First-principles data

r2SCAN gives SrMgZnGa$_{2}$ (space group No. 119) (under 1 GPa) an average DOS within approximately ±0.2 eV of the Fermi level of 0.389 states/eV per atom.

optB88-vdW gives K$_{2}$NaCaF$_{6}$ (space group No. 225) (under 6 GPa) an average DOS within approximately ±0.2 eV of the Fermi level of 1.794 states/eV per atom.

PBEsol gives PtAu$_{4}$ (space group No. 87) ((100) biaxial strain, ε = -0.75%) an average DOS within approximately ±0.2 eV of the Fermi level of 0.326 states/eV per atom, an energy difference ΔE with respect to the unstrained lattice of 0.764 meV atom⁻¹ and a mean in-plane normal stress in the tension-positive convention of -1.029 GPa.

HSE12 gives TiP-type ZrAs an average DOS within approximately ±0.2 eV of the Fermi level of 0.231 states/eV per atom.

TPSS predicts that Ta$_{4}$Mo (space group No. 166) (+2.25% [11$\bar{2}$0] uniaxial strain, lateral dimensions fixed) has an average DOS within approximately ±0.2 eV of the Fermi level of 1.094 states/eV per atom.

LDA+SOC gives MgYIr$_{2}$Ga$_{2}$ (space group No. 164) ((0001) biaxial strain, ε = +1%) an average DOS within approximately ±0.2 eV of the Fermi level of 0.309 states/eV per atom.

WC gives tetragonal SnAg2BeTe4 (space group I-42m, #121) an average DOS within approximately ±0.2 eV of the Fermi level of 0.217 states/eV per atom.

WC predicts that Sc$_{2}$RhZn (space group No. 123) has an average DOS within approximately ±0.2 eV of the Fermi level of 0.642 states/eV per atom.

HSE06 predicts that ScTiAg$_{2}$ (space group No. 51) (fixed ScTiPt$_{2}$ cell) has an average DOS within approximately ±0.2 eV of the Fermi level of 0.538 states/eV per atom.

LDA predicts that ScMgPd$_{6}$ (space group No. 123) has an average DOS within approximately ±0.2 eV of the Fermi level of 0.922 states/eV per atom.

SCAN gives AgYSn$_{2}$ (space group No. 123) (fixed MgYSn$_{2}$ cell) an average DOS within approximately ±0.2 eV of the Fermi level of 0.443 states/eV per atom.

r2SCAN gives CaCuSn (space group No. 129) an average DOS within approximately ±0.2 eV of the Fermi level of 0.492 states/eV per atom, a direction-averaged Drude plasma frequency of 4.342 eV, an intraband plasma energy for polarisation parallel to the basal plane of 5.104 eV, a c-axis unscreened plasma energy of 2.113 eV, a direction-averaged ρλ of 16.36 10⁻¹⁶ Ω m² and an in-plane ρ$_{0}$ × λ (⊥ c) of 11.94 10⁻¹⁶ Ω m².

HISS predicts that Mg$_{2}$La$_{3}$Ga (space group No. 65) has an average DOS within approximately ±0.2 eV of the Fermi level of 0.779 states/eV per atom.

WC predicts that In2SiS (space group R-3m) has an average DOS within approximately ±0.2 eV of the Fermi level of 0.425 states/eV per atom and a ⟨v$_{F}$⟩ of 7.774 10⁵ m/s.

As measured, unstrained Fe (γ, Fm-3m) has an ordered moment of 0.7 μB (for Fe, neutron diffraction). r2SCAN predicts that A15 Fe (space group No. 223) ((001) biaxial strain, ε = +1.2%) has an average DOS within approximately ±0.2 eV of the Fermi level of 0.773 states/eV per atom, a spin polarization near E$_{F}$ of -69.15 %, a maximum atom-resolved spin moment of 2.850 Bohr magnetons, an energy difference ΔE with respect to the unstrained lattice of 4.185 meV atom⁻¹ and a mean in-plane normal stress in the tension-positive convention of 4.364 GPa.

HSE06 predicts that VCrPt4 (space group Pmmm) (-3% uniaxial strain along [010]) has an average DOS within approximately ±0.2 eV of the Fermi level of 0.557 states/eV per atom and a spin polarization near E$_{F}$ of 23.68 %.

r2SCAN gives CrB-type NbB (space group No. 63) ((010) biaxial strain, ε = +1.5%) an average DOS within approximately ±0.2 eV of the Fermi level of 0.222 states/eV per atom, a ⟨v$_{F}$⟩ of 6.021 10⁵ m/s, an energy difference ΔE with respect to the unstrained lattice of 9.765 meV atom⁻¹ and a mean in-plane normal stress in the tension-positive convention of 8.966 GPa.

r2SCAN gives Ba$_{2}$GaSi$_{3}$ (space group No. 25) an average DOS within approximately ±0.2 eV of the Fermi level of 0.435 states/eV per atom, a direction-averaged Drude plasma frequency of 3.700 eV and a direction-averaged ρλ of 21.23 10⁻¹⁶ Ω m².

PBEsol predicts that MoCoSi (space group No. 189) (fixed TiCoSi cell) (remark: doubtful: the average over energy may be far from the value at the Fermi level itself, and can even change the other way) has an average DOS within approximately ±0.2 eV of the Fermi level of 1.212 states/eV per atom.

PBEsol+SOC gives Re$_{2}$CoGa (space group No. 216) (fixed Mn$_{2}$CoGa cell) an average DOS within approximately ±0.2 eV of the Fermi level of 0.495 states/eV per atom, a maximum atom-resolved spin moment of 1.207 Bohr magnetons and a largest magnitude of the atomic orbital moment μ$_{L}$ of 0.065 Bohr magnetons.

HSE06 predicts that PdAuAgIn (space group No. 47) (fixed PdAuCuIn cell) has an average DOS within approximately ±0.2 eV of the Fermi level of 0.307 states/eV per atom and a ⟨v$_{F}$⟩ of 9.206 10⁵ m/s.

r2SCAN+rVV10 predicts that NbNi2 (space group P6/mmm) has an average DOS within approximately ±0.2 eV of the Fermi level of 1.359 states/eV per atom and a ⟨v$_{F}$⟩ of 3.193 10⁵ m/s.

rVV10 gives W$_{2}$O$_{3}$ (space group No. 194) an average DOS within approximately ±0.2 eV of the Fermi level of 0.596 states/eV per atom.

PBEsol gives Co4Ga3Ge (space group P4/mmm) (+1% uniaxial strain along [110]) an average DOS within approximately ±0.2 eV of the Fermi level of 0.552 states/eV per atom, a spin polarization near E$_{F}$ of 36.82 %, a maximum atom-resolved spin moment of 0.576 Bohr magnetons, an energy difference ΔE with respect to the unstrained lattice of 0.580 meV atom⁻¹ and a uniaxial normal stress (compression negative) of 1.852 GPa.